According to TASK, an amorphous Al2O3/bixbyite In2O3(001) heterostructure containing a near-interface N_O center with extra H (7.2 Å into the bixbyite In2O3 from interface 1) (remark: one site in one model; shallow levels aren't counted; the passivant doesn't stay bonded at the defect) has an energetically favored charge state for a Fermi energy at the top of the bixbyite In2O3 valence band of 4 e and a most stable charge state for EF at the bixbyite In2O3 CBM of 0.00 e.